Compound & System & Method & Remark & ω_harm (intensity-weighted mean) [1/cm] & Anharmonic frequency (Morse estimate) [1/cm] & Harmonic frequency with H replaced by D [1/cm] \\
\hline
(101) surface of α-cristobalite SiO₂ with 4.9 Q³ silanols/nm² & band of the O-H stretch of OH bonded to In (2 modes per cell) at the reacting site before the step In-O-H* + HfCl4 → In-O-HfCl3* + HCl (earlier: InMe3 binds at O-H and loses Me as CH4, then H2O replaces the grafted group's Me with OH, releasing CH4 (twice)), 1.6 nm² cell & r²SCAN+rVV10 & such values missed their lab check in r2SCAN+rVV10 & 3808 & 3623 & 2773 \\